Simulation summary

1T-tantalum disulphide, Pb substituting for Ta (Pb_Ta), 25% Pb | r2SCAN+SOC | electronic DOS in a window of about ±0.4 eV centered on the Fermi energy: 0.294 states/eV per atom
F6Na2Ru in P-31m, trigonal, neutral F monovacancy (V_F), 27-atom cell | DFT (r2SCAN) | electronic DOS in a window of about ±0.4 eV centered on the Fermi energy: 0.241 states/eV per atom | near-E_F spin polarization: -99.82 % | total magnetic moment per cell: 7 μ_B | max. atomic spin moment m_s: 2.023 μ_B
Ca3ZrPd4 in P4/mmm, Hf substituting for Zr, 1 in 4 | hybrid DFT (HSE06) | electronic DOS in a window of about ±0.4 eV centered on the Fermi energy: 0.390 states/eV per atom
CrMo2WZr2 in C2/m, monoclinic | DFT-PBEsol | electronic DOS in a window of about ±0.4 eV centered on the Fermi energy: 0.659 states/eV per atom | formation energy referenced to the R-3m phases of Zr2WMo3 and Zr2WCr3: 8.496 meV per atom
AlCTa2 MAX phase, Cr substituting for Al (Cr_Al), 1 in 8 | hybrid DFT (HSE06) | electronic DOS in a window of about ±0.4 eV centered on the Fermi energy: 0.284 states/eV per atom | near-E_F spin polarization: 6.53 % | max. atomic spin moment m_s: 3.861 μ_B
Al5Co2Ni3 in P4/mmm, tetragonal, neutral Ni monovacancy (V_Ni) (site 2 of 2), 40-atom cell | DFT (LDA) | electronic DOS in a window of about ±0.4 eV centered on the Fermi energy: 0.499 states/eV per atom
As2La8S3Sb3 in C2/m, monoclinic | WC | electronic DOS in a window of about ±0.4 eV centered on the Fermi energy: 0.372 states/eV per atom
FeGe2 in I4/mcm | DFT (r2SCAN) | electronic DOS in a window of about ±0.4 eV centered on the Fermi energy: 0.404 states/eV per atom | near-E_F spin polarization: -5.13 % | max. atomic spin moment m_s: 1.993 μ_B [measured: ordered moment 1 μB (for Fe, 4.2 K, approximate)]
Sr3CaFe4O12 in Amm2, neutral Sr vacancy (site 3 of 3), 40-atom cell | v2-sregTM | electronic DOS in a window of about ±0.4 eV centered on the Fermi energy: 0.278 states/eV per atom | near-E_F spin polarization: -28.53 % | max. atomic spin moment m_s: 2.903 μ_B
Ti3Ir4In in P4/mmm | MS1 | electronic DOS in a window of about ±0.4 eV centered on the Fermi energy: 0.538 states/eV per atom
MoRh2Zr3 in P4/mmm, tetragonal, neutral Rh monovacancy (V_Rh), 24-atom cell | DFT-PBEsol | electronic DOS in a window of about ±0.4 eV centered on the Fermi energy: 0.793 states/eV per atom
PtRh2 in I4/mmm, tetragonal, neutral Rh monovacancy (V_Rh), 27-atom cell | DFT-PBEsol | electronic DOS in a window of about ±0.4 eV centered on the Fermi energy: 1.450 states/eV per atom
Sc2GeTe in R-3m | hybrid DFT (HSE06) | electronic DOS in a window of about ±0.4 eV centered on the Fermi energy: 0.116 states/eV per atom
Mg14NiSn in Amm2, neutral Mg vacancy (site 1 of 7), 32-atom cell | DFT-PBEsol | electronic DOS in a window of about ±0.4 eV centered on the Fermi energy: 0.409 states/eV per atom
Ni3RuSi4Ti4 in Pm, monoclinic, Sb substituting for Si (Sb_Si) (site 4 of 4), 1 in 8 | r2SCAN+rVV10 | electronic DOS in a window of about ±0.4 eV centered on the Fermi energy: 0.614 states/eV per atom
C4HfTa3 in I4/mmm, tetragonal, vanadium substituting for Ta (site 1 of 2), 1 in 12 | hybrid DFT (HSE06) | electronic DOS in a window of about ±0.4 eV centered on the Fermi energy: 0.247 states/eV per atom
Ni3Si in Pm-3m, Pt substituting for Si, 1 in 8 | vdW-DF3-opt2 | electronic DOS in a window of about ±0.4 eV centered on the Fermi energy: 0.919 states/eV per atom
CHfTeZr in P63mc, hexagonal, neutral interstitial H atom (H_i), 32-atom cell | r2SCAN+SOC | electronic DOS in a window of about ±0.4 eV centered on the Fermi energy: 0.265 states/eV per atom
PtS6Ta2 in C2/m, monoclinic, Sb substituting for S (Sb_S) (site 2 of 3), 1 in 18 | BEEF-vdW | electronic DOS in a window of about ±0.4 eV centered on the Fermi energy: 0.225 states/eV per atom
rocksalt hafnium(III) nitride in Fm-3m, cubic, Lu substituting for Hf (Lu_Hf), 1 in 27 | DFT-PBEsol | electronic DOS in a window of about ±0.4 eV centered on the Fermi energy: 0.272 states/eV per atom
MoSi2-type AlAu2, Fe substituting for Al (Fe_Al), 1 in 9 | DFT-PBEsol | electronic DOS in a window of about ±0.4 eV centered on the Fermi energy: 0.303 states/eV per atom | near-E_F spin polarization: -17.35 % | total magnetic moment per cell: 3.396 μ_B | max. atomic spin moment m_s: 3.091 μ_B
BaCaMgZn in F-43m, cubic, neutral Mg monovacancy (V_Mg), 32-atom cell | SOGGA | electronic DOS in a window of about ±0.4 eV centered on the Fermi energy: 0.861 states/eV per atom
C3Ta4V2 in P3m1, trigonal, Hf substituting for Ta (Hf_Ta) (site 3 of 4), 1 in 16 | r2SCAN+rVV10 | electronic DOS in a window of about ±0.4 eV centered on the Fermi energy: 0.385 states/eV per atom
Ta5Mo in C2/m, Hf substituting for Ta (site 3 of 3), 1 in 20 | TASK | electronic DOS in a window of about ±0.4 eV centered on the Fermi energy: 0.961 states/eV per atom
Ca2IrLa2 in P2/m, monoclinic, Rh substituting for Ir (Rh_Ir), 1 in 6 | hybrid DFT (HSE06) | electronic DOS in a window of about ±0.4 eV centered on the Fermi energy: 0.729 states/eV per atom
AgIn3S8Sn2 in R3m, rhombohedral | hybrid DFT (HSE06) | electronic DOS in a window of about ±0.4 eV centered on the Fermi energy: 0.048 states/eV per atom
Co4Ga8Y in I4/mmm, tetragonal | N12 | electronic DOS in a window of about ±0.4 eV centered on the Fermi energy: 0.699 states/eV per atom
Ir2TiVY in F222, orthorhombic | vdW-DF3-opt2 | electronic DOS in a window of about ±0.4 eV centered on the Fermi energy: 0.773 states/eV per atom
Ni4Si2Zr3 in P31m, trigonal, neutral Ni antisite on the Zr site (Ni_Zr), 27-atom cell | hybrid DFT (HSE06) | electronic DOS in a window of about ±0.4 eV centered on the Fermi energy: 0.519 states/eV per atom
MnAl6 in Cmcm | DFT (r2SCAN) | electronic DOS in a window of about ±0.4 eV centered on the Fermi energy: 0.312 states/eV per atom
AlNbZn2 in P4/mmm, tetragonal, neutral Al antisite on the Zn site (Al_Zn), 32-atom cell | DFT (r2SCAN) | electronic DOS in a window of about ±0.4 eV centered on the Fermi energy: 0.222 states/eV per atom
L12 Ir3Ta, Cu substituting for Ir (Cu_Ir), 1 in 24 | hybrid DFT (HSE06) | electronic DOS in a window of about ±0.4 eV centered on the Fermi energy: 0.265 states/eV per atom